{"formula": "m-HfO2", "case": "pair made of a strontium-on-hafnium substitution and a lanthanum-on-hafnium substitution (SrHf–LaHf)", "xc": "DFT-r2SCAN", "metastable transition level above valence band (-2/-3) [eV]": 0.73}